First-principles data

Crystal	Space group	System	Method	Remark	Result
β-Si3N4	P63/m, #176	C-C pair (C_{Si}–C_{Si}), net spin moment: 1 μB for charge +1, 0 μB for charge 0, metastable defect configuration for charge 0	HISS	the pair isn't bound at some charges	offset ΔQ of the potential energy curve minima for charge states +1 and 0 0.97 amu^½ Å; maximum atomic displacement between charge states +1 and 0 0.13 angstrom
rhombohedral LaAlO3	R-3c	N on O's site, net spin 1 μB at charge +2 and 2 μB at charge +1, in a metastable form at charge +1	HISS	one charge is never the lowest (negative U)	offset ΔQ of the potential energy curve minima for charge states +2 and +1 4.62 amu^½ Å; maximum atomic displacement between charge states +2 and +1 0.43 angstrom